Calculated properties

| crystal | symmetry | theory | result | experimental value |
|---|---|---|---|---|
| monoclinic Fe2Se3S | Pm | r2SCAN | elastic stiffness constant C11 259 GPa; elastic stiffness constant C12 85.6 GPa; elastic stiffness constant C13 41.8 GPa; elastic stiffness constant C22 258 GPa; elastic stiffness constant C23 39.3 GPa; elastic stiffness constant C33 330 GPa | - |
| monoclinic BaAg2SiSe2S2 | C2 | r2SCAN+rVV10 and r2SCAN | elastic stiffness constant C46 -0.4 GPa | - |
| orthorhombic Na3Gd(CO3)3 | Ama2 | r2SCAN and HSE06 | elastic stiffness constant C11 149 GPa; elastic stiffness constant C12 38.7 GPa; elastic stiffness constant C13 49.1 GPa; elastic stiffness constant C22 139 GPa; elastic stiffness constant C23 47.5 GPa; elastic stiffness constant C33 80.1 GPa | - |
| TiMnCoGe | F-43m | r2SCAN | elastic stiffness constant C11 395 GPa; elastic stiffness constant C12 135 GPa; elastic stiffness constant C44 136 GPa | - |
| monoclinic C5H4MnN2O5 | P2_1 | r2SCAN+rVV10 and HSE06 | elastic stiffness constant C44 10.0 GPa; elastic stiffness constant C55 19.5 GPa; elastic stiffness constant C66 11.3 GPa; elastic stiffness constant C15 -11.8 GPa; elastic stiffness constant C25 -6.7 GPa; elastic stiffness constant C35 -6.1 GPa | - |
| trigonal LaTiSbO6 | P312 | r2SCAN | elastic stiffness constant C11 267 GPa; elastic stiffness constant C12 133 GPa; elastic stiffness constant C13 96.0 GPa; elastic stiffness constant C33 172 GPa; elastic stiffness constant C44 56.3 GPa; elastic stiffness constant C15 25.3 GPa | - |
| orthorhombic palladium tetrafluoride | Fdd2 | r2SCAN | elastic stiffness constant C11 74.4 GPa; elastic stiffness constant C12 51.1 GPa; elastic stiffness constant C13 22.0 GPa; elastic stiffness constant C22 96.0 GPa; elastic stiffness constant C23 32.4 GPa; elastic stiffness constant C33 35.4 GPa | - |
| monoclinic rubidium zinc phosphate | P2_1 | r2SCAN | elastic stiffness constant C46 -4.0 GPa | - |
| hexagonal Sr4OI6 | P6_3mc | r2SCAN+rVV10 and r2SCAN | elastic stiffness constant C11 48.5 GPa; elastic stiffness constant C12 21.6 GPa; elastic stiffness constant C13 18.6 GPa; elastic stiffness constant C33 46.9 GPa; elastic stiffness constant C44 12.4 GPa | - |
| tetragonal Ag2ZnSiSe4 | I-4 | r2SCAN | elastic stiffness constant C16 -0.2 GPa | - |
| orthorhombic Ga2Te2S | Imm2 | r2SCAN+rVV10 and r2SCAN | elastic stiffness constant C44 21.7 GPa; elastic stiffness constant C55 23.0 GPa; elastic stiffness constant C66 10.8 GPa | - |
| tetragonal samarium chromate(V) | I4_122 | r2SCAN+U and HSE06 | elastic stiffness constant C11 228 GPa; elastic stiffness constant C12 51.2 GPa; elastic stiffness constant C13 87.2 GPa; elastic stiffness constant C33 316 GPa; elastic stiffness constant C44 45.0 GPa; elastic stiffness constant C66 11.9 GPa | - |
| cubic BaSrCaSeO6 | F-43m | r2SCAN | elastic stiffness constant C11 247 GPa; elastic stiffness constant C12 67.3 GPa; elastic stiffness constant C44 60.2 GPa | - |
| monoclinic manganese vanadium oxide (Mn2VO9) | P2_1 | r2SCAN+U+rVV10 and HSE06 | elastic stiffness constant C11 82.5 GPa; elastic stiffness constant C12 21.0 GPa; elastic stiffness constant C13 19.0 GPa; elastic stiffness constant C22 33.0 GPa; elastic stiffness constant C23 12.7 GPa; elastic stiffness constant C33 46.3 GPa | - |
| trigonal barium palladium iridium oxide (BaPdIrO6) | P312 | r2SCAN and HSE06 | elastic stiffness constant C11 176 GPa; elastic stiffness constant C12 95.6 GPa; elastic stiffness constant C13 64.3 GPa; elastic stiffness constant C33 114 GPa; elastic stiffness constant C44 34.3 GPa; elastic stiffness constant C15 -13.2 GPa | - |
| AlSb | F-43m | r2SCAN+rVV10 and r2SCAN | elastic stiffness constant C11 87.5 GPa; elastic stiffness constant C12 42.6 GPa; elastic stiffness constant C44 41.3 GPa | C11 89.39 GPa (sphalerite, 300 K, ultrasonic wave propagation), C12 44.3 GPa (300 K), C44 40.8 GPa (cubic) |